With MACE-MPA-0 (machine-learned potential), we obtain for Zn$_{4}$HfSn$_{3}$O$_{12}$ [P$\bar{1}$] an elastic-constant Debye temperature T$_{D}$ of 495.6 K.
Calculations on CuAu3Li16 [I4/m] with MACE-MPA-0 (machine-learned potential) yield an elastic-constant Debye temperature T$_{D}$ of 217.9 K.
Calculations on GaAl$_{2}$P$_{2}$Sb [I$\bar{4}$m2] with PBEsol yield an elastic-constant Debye temperature T$_{D}$ of 380.2 K.
With PET-OMat-S (machine-learned potential), we obtain for Cd$_{5}$ZnS$_{4}$Te$_{2}$ [Pmm2] an elastic-constant Debye temperature T$_{D}$ of 206.3 K.
Calculations on Mg$_{2}$YAu [Cmcm] with PBEsol yield an elastic-constant Debye temperature T$_{D}$ of 231.4 K.
Calculations on Mo$_{6}$CuPt [Pm$\bar{3}$] with AM05 yield an elastic-constant Debye temperature T$_{D}$ of 422.6 K.
With PBEsol, we obtain for Cs2PbBr4 [C2/m] an elastic-constant Debye temperature T$_{D}$ of 126.3 K.
With HSE06, we obtain for TaNi$_{2}$Au [Fmmm] an elastic-constant Debye temperature T$_{D}$ of 308.3 K.